DFT results

formula  space group  system  functional  mean Be–C distance (defect Be to 4 C neighbours) [Å]  total spin moment m_spin [Bohr magnetons]
4H-SiC  P63mc  Be on Si's site, 4H polytype, charge -2, C3v symmetry  r2SCAN meta-GGA  1.904  0